DFT results

Cd1 Ir4 in #166 by r²SCAN -> density of states within about 0.2 eV of the Fermi energy 0.881 states/eV per atom
La1 Pd2 Zn1 in #194 by r²SCAN -> density of states within about 0.2 eV of the Fermi energy 0.403 states/eV per atom